| Crystal | Symmetry | Case | Method | Remark | Result |
|---|---|---|---|---|---|
| orthorhombic InZnY3CaSe8 | Pmn2_1 | (021) slab | r2SCAN+rVV10 | - | surface energy γ 0.65 J/m² |
| monoclinic copper(II) chromate | P2_1/c | (101) slab | r2SCAN+rVV10 | about 0.4 eV more on a face of like energy | depth of the conduction band minimum below the vacuum level in semilocal DFT 6.26 eV; ionization energy (IE) calculated with a semilocal XC functional 7.08 eV |